Computed values

Task: estimate the PBEsol result for Sc5FeAg4 (P4/mmm, no. 123).
Answer: formation energy per atom -0.27 eV atom⁻¹

Task: estimate the LDA result for MnFe (P-3m1, no. 164) (remark: doubtful: it includes the strain energy of another functional's geometry).
Answer: formation energy per atom 0.06 eV atom⁻¹

Task: estimate the r2SCAN+D3(BJ) result for TiSn3SSe7 (P3m1, no. 156).
Answer: formation energy per atom -0.65 eV atom⁻¹

Q: What does rVV10 give for C16Co2F24Se8 (P-1)?
A: The formation energy per atom is -0.97 eV atom⁻¹.

Task: estimate the RPA@PBEsol result for Co3CuInSn (P3m1, no. 156) (remark: doubtful: it includes the strain energy of another functional's geometry).
Answer: formation energy per atom 0.14 eV atom⁻¹

Task: estimate the rev-vdW-DF2 result for PtSnSe3 (C2/m, no. 12).
Answer: formation energy per atom -0.27 eV atom⁻¹

Q: What does PBEsol give for Sr2UCdO6 (Fm-3m, no. 225)?
A: The formation energy per atom is -2.63 eV atom⁻¹.

Task: estimate the SCAN result for sudovikovite (platinum(IV) selenide) (remark: doubtful: it includes the strain energy of another functional's geometry).
Answer: formation energy per atom -0.51 eV atom⁻¹

Q: What does r2SCAN give for Cd4Mg3S6Se (R3m)?
A: The formation energy per atom is -1.14 eV atom⁻¹.

Q: What does r2SCAN+rVV10 give for Bi2Sb2Te3S3 (Pm, no. 6)?
A: The formation energy per atom is -0.26 eV atom⁻¹.

Task: estimate the PET-OMat-S (machine-learned potential) result for Zr2HgAl (P4/mmm, no. 123).
Answer: formation energy per atom -0.33 eV atom⁻¹

Q: What does r2SCAN give for Nb5Al3C (P63/mcm, no. 193)?
A: The formation energy per atom is -0.47 eV atom⁻¹.